Computed values

Formula; Symmetry; Case; Method; Remark; Result; expt.
Ca4Cu3Zn; Pmm2; -; DFT (PBEsol); -; average DOS within approximately ±0.2 eV of the Fermi level 0.603 states/eV per atom; -
Y4Si5Ge; C2/m; -; DFT (PBEsol); -; average DOS within approximately ±0.2 eV of the Fermi level 0.266 states/eV per atom; -
V6NiSi; Pm-3, no. 200; -; WC; -; average DOS within approximately ±0.2 eV of the Fermi level 1.767 states/eV per atom; -
MnAu2Ag6; P-1, no. 2; uniaxial strain ∥ [100]: -2%; DFT (PBEsol); -; "average DOS within approximately ±0.2 eV of the Fermi level 0.356 states/eV per atom; spin polarization near the Fermi level -19.74 %; highest spin magnetic moment among all atomic sites 4.066 μB; uniaxial stress (tension positive) -1.088 GPa"; -
C2Si3; Imma; -; DFT (PBEsol); doubtful; average DOS within approximately ±0.2 eV of the Fermi level 0.213 states/eV per atom; -
NiCu3Ru5; Imm2; +1% biaxial strain in the (001) plane, other dimensions held; DFT (PBEsol); -; "average DOS within approximately ±0.2 eV of the Fermi level 0.971 states/eV per atom; ΔE vs. the undeformed cell 4.428 meV per atom; mean in-plane stress (negative in compression) 5.746 GPa"; -
Ti2Zr2O; P4/mmm, no. 123; (110) plane strained biaxially by -1.6%; DFT (PBEsol); -; "average DOS within approximately ±0.2 eV of the Fermi level 1.127 states/eV per atom; ΔE vs. the undeformed cell 6.073 meV per atom; mean in-plane stress (negative in compression) -3.674 GPa"; -
RuIrAg3Al5; Cm; on the lattice of RuIrCu3Al5; DFT (r2SCAN); -; average DOS within approximately ±0.2 eV of the Fermi level 0.271 states/eV per atom; -
In2AsAl2P5; I-4m2; -; r2SCAN+SOC; -; average DOS within approximately ±0.2 eV of the Fermi level 0.089 states/eV per atom; -
PuRhGa; P-62m, no. 189; -; optB88-vdW; not the ground state; "average DOS within approximately ±0.2 eV of the Fermi level 2.404 states/eV per atom; spin polarization near the Fermi level 69.56 %; highest spin magnetic moment among all atomic sites 4.971 μB"; -
Sr2RuCuZn6; C2/m; +3% biaxial strain in the (001) plane; WC; -; average DOS within approximately ±0.2 eV of the Fermi level 0.439 states/eV per atom; -
Ti2Ag5; I4/mmm, no. 139; -; DFT (r2SCAN); -; average DOS within approximately ±0.2 eV of the Fermi level 0.428 states/eV per atom; -
ScAgZnAl; F-43m; -; r2SCAN+rVV10; -; "average DOS within approximately ±0.2 eV of the Fermi level 0.282 states/eV per atom; mean Fermi velocity ⟨vF⟩ 8.472 10⁵ m/s"; -
Co2Cu7; P-31m, no. 162; -; DFT (r2SCAN); -; "average DOS within approximately ±0.2 eV of the Fermi level 0.431 states/eV per atom; spin polarization near the Fermi level -30.56 %; G_VRH 61.14 GPa; aggregate Young's modulus Y (VRH) 163.9 GPa; C11 288.9 GPa; C12 134.0 GPa"; -
La2Pt3Ag3; Amm2, no. 38; in the unit cell of La2Pt3Hg3; DFT (LDA); -; average DOS within approximately ±0.2 eV of the Fermi level 0.503 states/eV per atom; -
BaRu2SiP; I4mm; -2% uniaxial strain along [001]; r2SCAN+SOC; -; "average DOS within approximately ±0.2 eV of the Fermi level 0.398 states/eV per atom; ΔE vs. the undeformed cell 1.400 meV per atom; uniaxial stress (tension positive) -1.220 GPa"; -
PtCuF4; Immm, no. 71; uniaxial strain ∥ [100]: -1.5%; DFT (r2SCAN); -; "average DOS within approximately ±0.2 eV of the Fermi level 0.251 states/eV per atom; spin polarization near the Fermi level -82.71 %; highest spin magnetic moment among all atomic sites 0.556 μB; ΔE vs. the undeformed cell 0.593 meV per atom; uniaxial stress (tension positive) -0.902 GPa"; -
WAlSe4; Cmmm, no. 65; -; DFT (r2SCAN); -; average DOS within approximately ±0.2 eV of the Fermi level 0.650 states/eV per atom; -
PbZnTe2; P4/mmm, no. 123; -; WC; -; "average DOS within approximately ±0.2 eV of the Fermi level 0.320 states/eV per atom; mean Fermi velocity ⟨vF⟩ 5.646 10⁵ m/s"; -
In2S2Te; R3m; -0.75% uniaxial strain along [0001]; DFT (LDA); -; average DOS within approximately ±0.2 eV of the Fermi level 0.254 states/eV per atom; -
Zn7Cu; Fmmm, no. 69; (010) plane strained biaxially by -1.5%; r2SCAN+D3(BJ); doubtful: the k-mesh, or the interpolation on it, may be too coarse; average DOS within approximately ±0.2 eV of the Fermi level 0.286 states/eV per atom; -
MoCu2Al; P4/mmm, no. 123; -; DFT (r2SCAN); -; "average DOS within approximately ±0.2 eV of the Fermi level 0.268 states/eV per atom; mean Fermi velocity ⟨vF⟩ 6.782 10⁵ m/s"; -
Fe3Pd5; P4/mmm, no. 123; uniaxial strain ∥ [100]: -0.8%; DFT (PBEsol); -; "average DOS within approximately ±0.2 eV of the Fermi level 0.690 states/eV per atom; spin polarization near the Fermi level -52.39 %; highest spin magnetic moment among all atomic sites 2.994 μB; ΔE vs. the undeformed cell 0.643 meV per atom; uniaxial stress (tension positive) -1.900 GPa"; -
LaCdIn2Al4; P4/mmm, no. 123; uniaxial strain ∥ [110]: +3%; HSE12s; -; average DOS within approximately ±0.2 eV of the Fermi level 0.307 states/eV per atom; -
alpha-bismuth; -; +2.25% shear deformation between [1-100] and [11-20]; BEEF-vdW; doubtful: the k-mesh, or the interpolation on it, may be too coarse; average DOS within approximately ±0.2 eV of the Fermi level 0.114 states/eV per atom; -
FePt6Pd; P4/mmm, no. 123; -; WC; -; "average DOS within approximately ±0.2 eV of the Fermi level 1.073 states/eV per atom; spin polarization near the Fermi level -7.23 %; highest spin magnetic moment among all atomic sites 3.209 μB"; -
Ti3RuPt2Si3; P3m1, no. 156; -; DFT (r2SCAN); doubtful: the average over energy may be far from the value at the Fermi level itself, and can even change the other way; average DOS within approximately ±0.2 eV of the Fermi level 0.459 states/eV per atom; -
UAs; Pm-3m; -; DFT (LDA); -; "average DOS within approximately ±0.2 eV of the Fermi level 2.899 states/eV per atom; mean Fermi velocity ⟨vF⟩ 1.412 10⁵ m/s; spin polarization near the Fermi level 75.65 %; highest spin magnetic moment among all atomic sites 1.938 μB"; UAs (rock-salt, Fm-3m): ordered moment 1.93 μB (for U, antiferromagnetic phase between 66 and 128 K, neutron diffraction)
SrPtCuGa2; P4/nmm, no. 129; -; r2SCAN+D3(BJ)-ATM; doubtful; average DOS within approximately ±0.2 eV of the Fermi level 0.468 states/eV per atom; -
TiTa2Mo5; I4/mmm, no. 139; uniaxial strain ∥ [110]: +1.6%; DFT (r2SCAN); -; "average DOS within approximately ±0.2 eV of the Fermi level 0.768 states/eV per atom; ΔE vs. the undeformed cell 1.840 meV per atom; uniaxial stress (tension positive) 2.684 GPa"; -
In4NPSb2; P3m1; -; DFT (r2SCAN); -; average DOS within approximately ±0.2 eV of the Fermi level 0.156 states/eV per atom; -
IrPt6Ag3; P3m1, no. 156; -; vdW-DF-cx; doubtful; average DOS within approximately ±0.2 eV of the Fermi level 1.048 states/eV per atom; -